The reaction MoOCl4 → MoOCl3* + Cl* on hydroxylated m-HfO2(-111) (2.3 terminal OH/nm², 2.3 bridging OH/nm²) (1.31 nm² of surface per supercell) was studied in HSE06-D3(BJ)//r²SCAN+rVV10 (remark: r2SCAN+rVV10 missed its lab check on barriers; a higher saddle may lie on the way; a lower path may exist; includes a surface proton's move; other bonds change too; the adsorbed molecule has a nearly broken bond), where its activation barrier (from the adsorbed state) equals 0.56 eV.
Within optB88-vdW//r²SCAN+rVV10, the reaction Ru(PhEt)(Et-chd·H)* + H2 → RuH(PhEt)(Et-chd·H)* + H* (with that H on an atom that held the fragment) on β-Si3N4(0001) with 6.0 OH and 6.0 NH per nm², carrying the product of O-H* + Ru(PhEt)(Et-chd) → O-Ru(PhEt)(Et-chd·H)* (1.50 nm² of surface per supercell) (remark: not checked against measurements; a lower path may exist; the slab has a lower form) is found to have an activation barrier (from the adsorbed state) of 0.88 eV and a transition-state energy (relative to the separated reactants) of 0.75 eV.
The reaction Mn(EtCp)2 → Mn(EtCp)* + EtCp* (Mn(EtCp)2 = bis(ethylcyclopentadienyl)manganese) on clean TiN(100) (1.16 nm² of surface per supercell) was studied in optB88-vdW//r²SCAN+rVV10 (remark: r2SCAN+rVV10 missed its lab check on barriers; a higher saddle may lie on the way; a lower path may exist; a structure isn't fully relaxed; crowded by its periodic images; the adsorbed molecule has a nearly broken bond), where its activation barrier (from the adsorbed state) equals -0.08 eV.
The reaction O-H* + Si(NCO)4 → O-Si(NCO)3* + HNCO on methylated amorphous SiO2 with 2.8 × 10¹⁴ Si-CH3/cm² and 1.4 × 10¹⁴ OH/cm² (SiOCH model) (1.45 nm² of surface per supercell) was studied in ωB97M-V//r²SCAN+rVV10 (remark: r2SCAN+rVV10 missed its lab check on barriers; one patch of a glass that a learned potential made; the slab may have a lower form), where its activation barrier (from the adsorbed state) equals 1.58 eV and its transition-state energy (relative to the separated reactants) equals 0.60 eV.
The reaction Si-H* + Hf(MeCp)2Me(OMe) → Si-OMe* + HfH(MeCp)2Me (Hf(MeCp)2Me(OMe) = methoxo(methyl)bis(methylcyclopentadienyl)hafnium) on H-terminated Si(100)-(2×1), one H per surface dimer atom (1.18 nm² of surface per supercell) was studied in optB88-vdW//r²SCAN+rVV10 (remark: r2SCAN+rVV10 missed its lab check on barriers; a higher saddle may lie on the way; an unconfirmed saddle), where its activation barrier (from the adsorbed state) equals 1.51 eV and its transition-state energy (relative to the separated reactants) equals 0.61 eV.
Within r²SCAN+rVV10, the reaction Hf(NMe2)4 → HfC8H24N4(H)* (in which its N bonds to the surface's H, with what it took from the surface in brackets; Hf(NMe2)4 = tetrakis(dimethylamido)hafnium) on 1 ML H(fcc)/Ru(0001) (1.01 nm² of surface per supercell) (remark: this method missed its lab check on barriers) is found to have an activation barrier (from the adsorbed state) of 0.66 eV and a transition-state energy (relative to the separated reactants) of -0.50 eV.
The reaction C3H7O* → C3H7* + O* at a full inhibitor layer of isopropanol (bound by iPrOH → C3H7O* + ½ H2; 4.0 per nm²) on clean W(110) (1.48 nm² of surface per supercell) was studied in optB88-vdW//r²SCAN+rVV10 (remark: r2SCAN+rVV10 missed its lab check on layers' densities and losses; a higher saddle may lie on the way; an unconfirmed saddle; its electronic state is in doubt), where its activation barrier equals 0.63 eV.
Within RPBE//r²SCAN+rVV10, the reaction CoCp(CO)2 → C7H4CoO2* + H* (by C-H scission; CoCp(CO)2 = dicarbonyl(cyclopentadienyl)cobalt) on clean Cu(111) (0.88 nm² of surface per supercell) (remark: r2SCAN+rVV10 missed its lab check on barriers; a structure isn't fully relaxed) is found to have an activation barrier (from the adsorbed state) of 1.55 eV.
Within r²SCAN+rVV10, the reaction O-H* + Mo(C6H6)2 → O-Mo(C6H6)(C6H6·H)* on amorphous MoO3 with 4.1 OH per nm² (a model of molybdenum's native oxide) (1.46 nm² cell) (remark: this method missed its lab check on barriers; a higher saddle may lie on the way; a lower path may exist; a structure isn't fully relaxed; an unconfirmed saddle; one patch of a glass that a learned potential made) is found to have an activation barrier (from the adsorbed state) of 1.58 eV and a transition-state energy (relative to the separated reactants) of -0.88 eV.